{"formula": "RhPtHf₄", "sg": "P4/mmm", "xc": "DFT (LDA)", "DOS within ~0.2 eV of EF [states/eV per atom]": 0.702}
{"formula": "marcasite-type RuAs2", "sg": "Pnnm", "case": "+3% uniaxial strain along [001]", "xc": "PET-OMat-S+D3(BJ) (machine-learned potential)", "strain energy per atom [meV atom⁻¹]": 9.120, "uniaxial stress (tension positive) [GPa]": 5.634}
{"formula": "Sn₂Ir₄Cu₃", "sg": "P3̄m1", "case": "in the unit cell of Cu₃Ir₄Ge₂", "xc": "HISS", "DOS within ~0.2 eV of EF [states/eV per atom]": 0.341}
{"formula": "Sc₂SrO₄", "sg": "Ama2", "case": "+1% biaxial strain parallel to (010)", "xc": "rigid-ion Morse (force field)", "cell volume per atom [A^3/atom]": 18.5}
{"formula": "SnNiGe", "sg": "F4̄3m", "xc": "optB88-vdW", "remark": "without LO-TO splitting", "maximum zone-center phonon frequency (no LO-TO splitting) [1/cm]": 170}
{"formula": "Pd2Cu", "sg": "P63/mmc", "xc": "DFT (PBEsol)", "product of resistivity and electron mean free path along the c direction [10⁻¹⁶ Ω m²]": 8.771}
{"formula": "CaAu2InS4", "sg": "I-42m", "xc": "HSEsol", "calculated Eg [eV]": 0.00}
{"formula": "Sn₂CuAu₂Ni", "sg": "Immm", "case": "+2.25% [001] uniaxial strain, lateral dimensions fixed", "xc": "DFT (PBEsol)", "wavenumber of the lowest-lying optical phonon at the Brillouin zone centre (negative if imaginary) [1/cm]": 49.64}